DFT results

Crystal	System	Method	Remark	ΔE_sol(Ge) (rutile GeO₂ in, monoclinic HfO₂ out) [eV per Ge]	Change in the vacuum level difference across the slab relative to the undoped slab (surface closer to the dopants minus surface farther away) [eV]
freestanding (001)-oriented antipolar Pbca Hf₀.₅Zr₀.₅O₂ thin film with a thickness of 6 cation layers	indexed on a 10.0 × 5.2 × 5.1 Å cell, Hf and Zr in alternate planes, bare, doped with 1 Ge for Hf per 53 Å² cell, dopants in the outermost cation layer	r2SCAN+rVV10	not checked against measurements	-0.108	0.22